RPBE predicts that Pb2ZrHfO6 (P4mm, no. 99) has a ΔH_f of -2.38 eV/atom. PET-OMAD-S (machine-learned potential) predicts that Y2Sc2InGa2N7 (Imm2) has a ΔH_f of -1.08 eV/atom.